According to MACE-MPA-0 (machine-learned potential), Ga6NiEu (No. 123) has a V/N of 18.7 Å³/atom. According to DFT (PBEsol), TaW2C2 (R-3m) has a density of electronic states g(E) within roughly 0.2 eV on either side of the Fermi level of 0.368 states/eV per atom. According to r2SCAN meta-GGA, ZrAg2Ba2Se4S (No. 8) (remark: doubtful: it includes the strain energy of another functional's geometry) has a formation enthalpy of -1.49 eV/atom. According to PET-MAD-S 1.6+D3(BJ) (machine-learned potential), ZnMgSe2 (No. 156) (uniaxial ε_[0001] = +4.5%, ε_⊥ = 0) has an energy relative to the unstrained structure of 15.06 meV per atom and a tension-positive uniaxial stress of 4.316 GPa. At the r2SCAN meta-GGA level, Ni5Ge (No. 12) (+2% (100) biaxial strain) shows a V/N of 11.1 Å³/atom. According to DFT (PBEsol), Sn4V (No. 121) (uniaxial ε_[100] = +2%, ε_⊥ = 0) has a total magnetic moment per atom of 0.00 μB per atom. At the HSE06 hybrid DFT level, Rb2SI4 (No. 139) shows an elastic modulus C33 of 13.23 GPa, an elastic modulus C44 of 3.97 GPa, a ν_H of 0.263, a v_L (polycrystal) of 1.920 km s⁻¹, a polycrystalline transverse sound velocity of 1.089 km s⁻¹ and a Debye characteristic temperature from elastic data of 99.33 K. At the WC level, BaSrCa4P2Bi2 (No. 107) shows a calculated E_gap of 1.06 eV. At the DFT (PBEsol) level, MnTlNaH6 (No. 216) (remark: not the ground state) shows a total magnetic moment per atom of 0.33 μB per atom. At the r2SCAN meta-GGA level, aluminum orthoarsenate (No. 5) shows an E − E(C2221 ordering) of 180.8 meV per atom. According to PET-OMat-S+D3(BJ) (machine-learned potential), ZnN2O6 (No. 205) (-2.4% axial strain in the [110] direction) has a V/N of 11.9 Å³/atom. According to SevenNet-0 (machine-learned potential), Sc4BSb2 (No. 139) (-3% (100) biaxial strain) has an energy relative to the unstrained structure of 21.22 meV per atom and an average in-plane stress (tensile positive) of -5.449 GPa.